With r2SCAN, we obtain for an O atom (bonded to 3 In and 1 Zn; 3.00 Å from the defect) at an O vacancy (charge 0; the missing O was bonded to 3 In; nearest metals In at 1.7 Å, In at 2.1 Å, In at 2.5 Å, In at 3.1 Å and In at 3.1 Å) in non-crystalline In–Ga–Zn oxide with [In]:[Ga]:[Zn] = 4:1:1 (remark: not checked against measurements; a learned potential made the glass; it may ionize in a larger cell; with the core hole its sign may differ) an initial-state O 1s binding-energy shift (relative to its element's mean in the defect-free film) of 0.08 eV and an initial-state O 1s binding-energy shift (relative to the same atom without the defect) of -0.14 eV.
With r2SCAN + T-matrix and Boltzmann transport, we obtain for a nickel interstitial defect (Ni(i)) in c-BP (q = +1, 1 unpaired spin, defect density 1e20 cm⁻³, without phonon-carrier scattering) (remark: this method missed its lab check on dopants that give free carriers; leaves out scattering by the defect's spin or reorientation; sensitive to a small gap between the defect's levels) a lattice thermal conductivity at 300 K (free paths limited by boundaries to 20 nm) of 28.5 W/(m K), a lattice thermal conductivity at 300 K (free paths limited by boundaries to 100 nm) of 65.6 W/(m K) and a lattice thermal conductivity at 300 K (free paths limited by boundaries to 1000 nm) of 106 W/(m K).
With r2SCAN with a full core hole, we obtain for an O atom (neighbours Ga at 1.86 Å (which has 4 O), Ga at 1.91 Å (5 O), Zn at 1.94 Å (4 O)) in amorphous Ga-Zn oxide (Ga:Zn = 1:2) (defect-free, quenched sample 6, 1 eV broadening, energy scale calibrated to ZnO's measured peak) (remark: not checked against measurements; a learned potential made the glass) a peak cross-section of the O K-edge absorption (1st of 2 peaks) of 1.21 Mb and a peak cross-section of the O K-edge absorption (2nd of 2 peaks) of 0.96 Mb.
With r2SCAN with semicore states, we obtain for a Zn atom (bonded to 4 O at 1.91 to 2.03 Å) in amorphous In-Ga-Zn oxide (In:Ga:Zn = 1:2:1) (defect-free, quenched sample 8) (remark: such values missed their lab check; a learned potential made the glass) a quadrupole coupling C_Q of ⁶⁷Zn of 32.6 MHz.